| Crystal | Symmetry | Case | Method | Remark | Average electron effective mass [mₑ] |
|---|---|---|---|---|---|
| C6H4BCl3N2Se | C2/m | - | r2SCAN+D3(BJ) | - | 2.82 |
| SiSn | I-4 | - | LDA | - | 0.12 |
| WMoTe4 | Amm2 | - | TM | doubtful | 0.53 |
| GeH3F | P21/c | - | r2SCAN+D3(BJ) | - | 0.59 |
| AuScO2 | R-3m | on the lattice of AgScO2 | GGA-PBEsol | - | 0.59 |
| zircon-type lutetium orthovanadate | - | - | mBJ | - | 1.66 |
| CdAl2Te4 | P-42m | - | mBEEF | - | 0.18 |
| Li4HfS4 | I-42m | - | HSE06 | - | 0.67 |
| AlGa3S4Br4 | Cm | - | LDA | - | 0.29 |
| LiCdBN2 | I-4m2 | on the lattice of LiMgBN2 | GGA-PBEsol | - | 0.48 |
| Cu2ZrS3 | P21/m | - | rVV10 | - | 0.73 |
| Mg4Sn3GeAs8 | P1 | +1% uniaxial strain along [001] | LDA | - | 0.05 |
| EuFCl | P4/nmm | ε_[001] = +1%, uniaxial | r²SCAN | - | 0.71 |
| RbTl3I4 | Cmmm | - | r²SCAN | doubtful | 0.35 |
| RbSr2BiO5 | Immm | - | r²SCAN | - | 0.58 |
| C22Cl14 | C2/m | - | PBEsol+D3(BJ) | - | 1.44 |
| Al4B3P3As4 | R3m | +1.5% uniaxial strain along [0001], other dimensions held | r²SCAN | - | 0.32 |
| Cd2SSe | P3m1 | - | LDA | - | 0.07 |
| NaAlTe2 | I-42d | - | GGA-PBEsol | - | 0.19 |
| C10H8ClP3 | P-1 | - | rVV10 | - | 2.37 |
| bismuth bromide (BiBr3) | R-3 | - | r2SCAN+D3(BJ) | - | 0.71 |
| C26H34N4 | P-1 | - | r2SCAN+rVV10 | doubtful | 2.46 |
| Sc2GaF9 | P-3m1 | ε_[0001] = -3.6%, uniaxial | LDA | doubtful | 3.92 |
| Ba6MoWO12 | R-3 | - | TASK | - | 2.11 |